DLPNO-CCSD(T)/CBS//B3LYP-D4 plus ωB97M-V/SMD solvation run on cleavage of the Si–O bond by aqueous HF₂⁻ in the Si(OSiH₃)₂(OH)-OSiH₃ cluster model of SiO₂, 3 additional explicit water molecules, 1 M etchant, associative mechanism (remark: this method missed its lab check) finished: Gibbs free energy change from the separated reactants to the product complex at 25 °C = 26.7 kJ mol⁻¹
LAK on r²SCAN geometries run on amorphous InGaZnO₄, O atom (bonded to 2 In, 1 Ga and 1 Zn at 1.93 to 2.22 Å), quenched structure 8, no defects (remark: such values missed their lab check; a learned potential made the glass) finished: NQCC C_Q for ¹⁷O = -2.80 MHz
DFT (PBEsol) run on Ru cluster with 4 atoms on Ag(111), lowest total energy among the structures sampled, no cluster-surface reaction (remark: the same calculation in r2SCAN+rVV10 missed its lab check; its magnetic state differs between methods) finished: cluster binding energy per atom vs. separated adatoms on the surface (positive = bound) = 2.14 eV, energy cost of splitting off one atom as an isolated adatom = 3.32 eV, ΔE per atom relative to bulk metal = 2.58 eV, E_b/n relative to isolated gas-phase atoms (positive = bound) = 5.18 eV, energy required to break up into separate 2- and 2-atom clusters on the surface = 3.59 eV
PBEsol ΔSCF on HSE06 geometries run on nitrided Si(001)/SiO₂ stack, Si atom (bonded to 1 F at 1.60 Å and 3 Si at 2.34 to 2.40 Å; bonded to the added F; 1.4 Å into the Si from the interface) at a Si dangling bond (backed by three Si) with added F (charge 0; 0.6 Å into the Si from the interface) in a stack (remark: atoms' shifts narrowly missed their lab check; one small model of the interface; the frozen core made Si's shifts 12% too large in test molecules) finished: binding-energy shift of the Si 2p photoemission line from its mean position in the defect-free Si interior = 0.99 eV, ΔE_init(Si 2p) relative to the mean binding energy inside the defect-free Si = 0.63 eV, final-state component of the Si 2p CLS (vs. defect-free Si interior average) = 0.36 eV
CCSD(T)//PBE0-D3(BJ) run on the gas-phase reaction BF3 + H2O → BF2(OH) + HF finished: enthalpy of reaction at 298 K = 10.0 kJ mol⁻¹
r²SCAN-D4/SMD//B3LYP-D4 run on aqueous HF/acetic acid etch step that breaks the Si-O bond of the SiO₂ model cluster Si(OH)₃-OSi(OH)₃, associative route in 1 M pre-associated etchant with 3 extra explicit solvent waters (remark: this method missed its lab check; the change with temperature is unreliable) finished: log10 k (Eyring, per bond, k in s⁻¹, 80 °C, 1 M preassociated etchant) = 5.2
HSE06 (relaxed in HSE06) run on O_i in a-In-Zn-O (In:Zn = 5:1), at a site where it rests at charge 0 as a peroxide ion, with O bonded to Zn at 1.98 Å, Zn at 2.05 Å, In at 2.22 Å, and O bonded to Zn at 2.01 Å, In at 2.42 Å, In at 2.44 Å, Fermi level at the conduction band minimum, against ½O2 (remark: a learned potential made the glass; not checked against measurements, and a related check on crystals missed; one site in one model; includes a lasting rearrangement of the glass) finished: E^f (q = -2) = -0.26 eV
PBE0-D3(BJ)/SMD//B3LYP-D4 run on the aqueous cleavage of the Si-O bond of Si(OSi(OH)3)2F-OSi(OH)3 (a cluster model of SiO2) by HF, 3 further explicit waters, etchant at 1 mol/L, associative path (remark: this method missed its lab check) finished: Gibbs free energy change from the separated reactants to the product complex at 25 °C = 8.4 kJ mol⁻¹
harmonic transition-state theory on rev-vdW-DF2 run on elementary step MoO₂Br₂* → MoOBr₂* + O* on O-covered Mo(110) with 6.2 preadsorbed O atoms per nm², 1.12 nm² surface supercell (remark: this method missed its lab check on clean surfaces' barriers; the layer rearranges into a higher form than its reference, and a lower one may exist; it may split as it lands; may be too fast, as any rise to the separated fragments isn't counted) finished: log10 of the rate constant of the forward reaction in s⁻¹ at 200 °C = 7.1, log10 of the rate constant of the forward reaction in s⁻¹ at 300 °C = 8.1, log10 of the rate constant of the forward reaction in s⁻¹ at 400 °C = 8.8
LAK on r²SCAN geometries run on amorphous In-Ga-Zn-O (In:Ga:Zn = 2:2:1), O atom (bonded to 1 In and 2 Ga at 1.83 to 2.06 Å), quenched structure 2, no defects (remark: such values missed their lab check; a learned potential made the glass) finished: NQCC C_Q for ¹⁷O = 4.55 MHz
B2GP-PLYP-D3(BJ)//ωB97X-D3(BJ) run on gaseous NbF5(PH3), name: pentafluoro(phosphine)niobium (remark: not checked against measurements; DFT may falsely share the charge between the ion's pieces) finished: adiabatic ionization energy (cation is a weakly bound complex of fragments) = 9.72 eV
r²SCAN+rVV10 run on pristine Cu(111), reaction ethanedithiol → HS* + C2H4* + HS* (in which further bonds part too; ethanedithiol = 1,2-ethanedithiol), 0.88 nm² surface unit cell (remark: this method missed its lab check on barriers) finished: activation energy E_a referenced to the adsorbed state = 0.59 eV, energy of the transition state with respect to the separated reactants = -0.64 eV
PW6B95-D3(BJ)//ωB97X-D3(BJ) run on oxidative addition reaction PtCl₂(CO)₂ + CH₃OH → PtH(CH₃O)Cl₂(CO)₂ in the gas phase (remark: the same calculation in ωB97M-V missed its lab check on activation energies) finished: ΔH‡ (298 K, singlet path, vs. separated reactants) = 266.3 kJ mol⁻¹
r²SCAN on r²SCAN+rVV10 geometries run on unsupported (210) thin film of brookite-phase TiO₂ with 4 cation layers, indexing cell: 9.2 × 5.4 × 5.1 Å, adsorbates: none (remark: not checked against measurements; these methods wrongly put other TiO2 phases below rutile) finished: ΔE vs. bulk rutile (P42/mnm) = 228.7 meV per cation, energy of the bulk counterpart above bulk rutile (P42/mnm) = -28.7 meV per cation
transition-state theory with Eckart tunneling on ωB97M-V//ωB97X-D3(BJ) run on the gas-phase ligand exchange TaBr5 + SiCl4 → TaBr4Cl + SiBrCl3 (remark: not checked against measurements) finished: log₁₀ of the second-order rate constant (cm³ molecule⁻¹ s⁻¹) in the infinite-pressure limit at 100 °C = -28.4, log₁₀ of the second-order rate constant (cm³ molecule⁻¹ s⁻¹) in the infinite-pressure limit at 200 °C = -25.6, log₁₀ of the second-order rate constant (cm³ molecule⁻¹ s⁻¹) in the infinite-pressure limit at 300 °C = -23.8, log₁₀ of the second-order rate constant (cm³ molecule⁻¹ s⁻¹) in the infinite-pressure limit at 400 °C = -22.5
optB88-vdW//rev-vdW-DF2 run on the reaction Ru(CH3)Cl3* + H* → RuCl3* + CH4* on Al-terminated RuAl(100) (remark: this method puts whole depositions too far uphill; a bond is so stretched that an adsorbate may be little more than its pieces) finished: surface reaction energy ΔE, each adsorbate in its own cell = 0.23 eV